DFT results

ZrLa4N5 in I4, no. 79 was studied in PBEsol, where its G-modulus equals 69 GPa and its Young's modulus equals 177 GPa.

Within r2SCAN+U, Mo2FeTlO8 in Pnma, no. 62 is found to have a G-modulus of 21 GPa and a Young's modulus of 51 GPa.

barium manganate(V) (Ba3Mn2O8) in R-3m, no. 166 was studied in r2SCAN+U, where its G-modulus equals 35 GPa and its Young's modulus equals 91 GPa.

Within r²SCAN, Ca2GeO4 in Pnma is found to have a G-modulus of 49 GPa and a Young's modulus of 124 GPa.

Within PBEsol, Ni4Ca3Si4 in Immm, no. 71 is found to have a G-modulus of 46 GPa and a Young's modulus of 120 GPa.

MgAg2SiSe4 in I-42m, no. 121 was studied in r²SCAN, where its G-modulus equals 15 GPa and its Young's modulus equals 41 GPa.

TlMgY in P6_3/mmc, no. 194 was studied in r²SCAN, where its G-modulus equals 29 GPa and its Young's modulus equals 75 GPa.

orthorhombic perovskite yttrium cobaltite was studied in r²SCAN, where its G-modulus equals 108 GPa and its Young's modulus equals 279 GPa.

Within r2SCAN+rVV10, AuSbSe in Pca2_1, no. 29 is found to have a G-modulus of 16 GPa and a Young's modulus of 42 GPa.

Within r2SCAN+rVV10, ZrAgCsTe3 in Cmc2_1, no. 36 is found to have a G-modulus of 15 GPa and a Young's modulus of 38 GPa.

MgCu2SiSe2S2 in C2, no. 5 was studied in r²SCAN, where its G-modulus equals 29 GPa and its Young's modulus equals 77 GPa.

Zn4Rh3 in I4/mmm, no. 139 was studied in r²SCAN, where its G-modulus equals 72 GPa and its Young's modulus equals 189 GPa.